{"compound": "NaBe2Bi2", "space_group": "I4/mmm", "method": "DFT (r2SCAN)", "density [g/cm³]": 6.52, "energy above competing phases [meV/atom]": 202, "cohesive energy [eV/atom]": 2.60, "states at Fermi level [per eV per atom]": 0.15}